* cubic NbCo2Pt (space group Fm-3m): r2SCAN E_f -0.21 eV atom⁻¹
* Sc2Ni2S7 (space group Fd-3m): r2SCAN E_f -1.05 eV atom⁻¹
* monoclinic Mg2Cu2Si3 (space group C2/m): PBEsol mean atomic volume 15.0 Å3/atom
* Sr6TaS8 (space group Fm-3m): r2SCAN mean atomic volume 27.9 Å3/atom
* tetragonal HfMnIr2Co2Ga2 (space group P-4m2): PBEsol+DMFT computed E_g 0.00 eV
* alpha-selenious anhydride, +6.75% shear strain between [110] and [001]: B3LYP strong optical absorption onset E_onset at 10 μm⁻¹ 5.765 eV, R at 589 nm 10.91 %, 589 nm refractive index 1.986, Im(ñ) at 589 nm 0.000, 193 nm refractive index 2.903, Im(ñ) at 193 nm 0.899 [experimental value: unstrained SeO2 (P42/mbc): refractive index = 1.76 (at 589 nm)]
* FeB-type hafnium monosilicide (space group Pnma): MS-PBEl density of states within about 0.2 eV of the Fermi energy 0.215 states/eV per atom
* orthorhombic URe2 (space group Cmcm), +2% biaxial strain in the (001) plane: MACE-MPA-0 (machine-learned potential) energy relative to the unstrained structure 13.85 meV atom⁻¹, average in-plane stress (tensile positive) 5.971 GPa